Calculated properties

Task: estimate the HSE12s result for Hf2ZrPt3Ni3Zn3 (space group Imm2) (remark: doubtful: the cell and its end members may not have kept one structure).
Answer: energy of mixing from HfPtNiZn and ZrPtNiZn in the F-43m structure 0.101 meV/atom